- the gas-phase reaction MnCp(C2Me2)(CO)2 → MnCp(CO)2 + butyne, C2Me2: 2-butyne, butyne: 2-butyne: PBE0-D3(BJ) Mn-C distance to the leaving ligand in the reactant 2.107 Å, total Wiberg-Mayer bond order to the leaving ligand 0.79, Bader charge on the leaving ligand in the reactant -0.13 e, electronic dissociation energy to unrelaxed fragments 214 kJ/mol
- gas-phase reaction MnCp(CO)2(CNMe) → MnCp(CO)2 + CNMe, CNMe: methyl isocyanide: PBE0-D3(BJ) Mn-C distance to the leaving ligand in the reactant 1.827 Å, total Wiberg-Mayer bond order to the leaving ligand 0.85, relaxed force constant of the bond that breaks 278 N/m, Bader charge on the leaving ligand in the reactant -0.08 e, electronic dissociation energy to unrelaxed fragments 243 kJ/mol
- gas-phase reaction MnH(CO)5 → MnH(CO)4 + CO: PBE0-D3(BJ) Mn-C distance to the leaving ligand in the reactant 1.829 Å, total Wiberg-Mayer bond order to the leaving ligand 0.76, relaxed force constant of the bond that breaks 269 N/m, Bader charge on the leaving ligand in the reactant -0.14 e, electronic dissociation energy to unrelaxed fragments 207 kJ/mol